Compound	Symmetry	Functional	Result	experiment
Nb2Ir2BeGa2 intermetallic	P-4m2	r2SCAN	theoretical min. direct gap 0.57 eV	-
Ce3O3Br2	P4/nmm	HSE06	theoretical min. direct gap 0.74 eV	-
lutetium aluminum fluoride (LuAl2F9)	P-3m1	r2SCAN	theoretical min. direct gap 7.37 eV	-
thallium yttrium selenide (TlYSe2)	R-3m	HSEsol	theoretical min. direct gap 2.46 eV; theoretical density 6.69 g/cc; signed distance to the hull of all other phases (positive above) -46 meV/atom	TlYSe2 (monoclinic): density 6.34 g/cm³ (X-ray)
BeAl2TiO6	P-1	HSE06	theoretical min. direct gap 4.69 eV	-
lithium barium zinc arsenide (Li2Ba2ZnAs4)	Ibam	HSE06	theoretical min. direct gap 0.54 eV	-
cesium gold oxide (Cs4Au2O)	I4/mmm	HSE06	theoretical min. direct gap 1.34 eV	-
copper cobalt tungsten oxide (Cu3Co2W2O11)	P-1	r2SCAN+U	theoretical min. direct gap 0.46 eV	-
ordered Hf0.7Ti0.3O2	P-1	HSE06	theoretical min. direct gap 5.00 eV; theoretical density 8.51 g/cc; signed distance to the hull of all other phases (positive above) 23 meV/atom	-
sodium copper fluoride (Na2CuF4)	P2_1/c	r2SCAN+rVV10	theoretical min. direct gap 1.66 eV	-
potassium magnesium fluoride (K3Mg2F7)	I4/mmm	r2SCAN0	theoretical min. direct gap 10.57 eV; theoretical density 3.04 g/cc; signed distance to the hull of all other phases (positive above) 0 meV/atom	-
calcium scandium iodide (CaSc2I6)	P312	HSE06	theoretical min. direct gap 1.60 eV	-